Calculated properties

1. Zr2BeSi2As2 [P-4m2]: PBEsol magnetic moment 0.00 Bohr magnetons per atom
2. Zr2Co2SnTe [P-4m2]: r2SCAN+rVV10 magnetic moment 0.00 Bohr magnetons per atom
3. In3GeO6 [R-3]: r²SCAN magnetic moment 0.00 Bohr magnetons per atom
4. Sr4NiIn [P-1]: r²SCAN magnetic moment 0.00 Bohr magnetons per atom
5. LuSAG (Lu3Sc2Al3O12): r²SCAN magnetic moment 0.00 Bohr magnetons per atom
6. NaFePO4 (sodium iron phosphate) [Pnma]: r2SCAN+U magnetic moment 0.00 Bohr magnetons per atom
7. C2H2B3N3 [R3m]: r2SCAN+rVV10 magnetic moment 0.00 Bohr magnetons per atom
8. ScHfCAs [P63mc]: r2SCAN+rVV10 magnetic moment 0.00 Bohr magnetons per atom